DFT results

According to rev-vdW-DF2, SiHOH_ads on molybdenum (110) (remark: this method missed its lab check) has a formation energy referenced to gas-phase H₂O, SiH₄ and H₂ of -2.60 eV.
According to r2SCAN+rVV10, rutile-phase TiO₂ containing 1 Be and 2 Ta in place of Ti atoms per 16 formula units (lowest arrangement found, stress-free, space group Cm, the ideal rutile cell's axes a ≤ b) (remark: not checked against measurements; the rutile cell is partly reconstructed; the rutile cell can't hold a distortion that may lower it) has a lattice parameter along the a axis of 4.597 angstrom, a lattice parameter b of 4.654 angstrom, a unit-cell dimension c of 2.950 angstrom, a V per formula unit of 31.56 Å3 and a greatest deviation of any interaxial angle from 90° of 0.1 degrees.
At the RPBE level, N at the Σ9 symmetric tilt GB in fcc Cu with boundary plane (221) and tilt axis [1-10] (1.3 solute atoms per nm²) (remark: the same calculation in r2SCAN missed its lab check) shows a most negative segregation energy among the sites, from the most stable site in bulk Cu (negative = attractive) of -0.39 eV.
At the PBEsol on HSE06 geometries level, an O vacancy with added N (charge +2; spin moment 1 μB; 2.5 Å into the amorphous Al2O3 from the interface; nearest its centre are N at 0.0 Å, O at 1.3 Å and Al at 1.9 Å) in a stack of amorphous Al₂O₃ on an amorphous InGaZnO₄ substrate (remark: atoms' shifts narrowly missed their lab check; one small model of the interface; includes a wider rearrangement of the stack; atoms move off their sites) shows an initial-state O 1s BE with the defect minus that without it, for one atom 2.8 Å from the defect center of 0.44 eV, an initial-state In 3d BE with the defect minus that without it, for one atom 2.9 Å from the defect center of 0.72 eV, an initial-state O 1s BE with the defect minus that without it, for one atom 3.0 Å from the defect center of 0.55 eV, a change in O 1s binding energy on introducing the defect (initial-state model, single atom, lower in value of 2 kinds of site 3.2 Å from the defect centre) of 0.70 eV, an initial-state O 1s core-electron binding energy shift (ΔCEBE) induced by the defect on one atom lying 3.2 Å from its centre, the higher in value of 2 classes at that radius of 1.18 eV and an initial-state O 1s BE with the defect minus that without it, for one atom 3.3 Å from the defect center of 0.41 eV.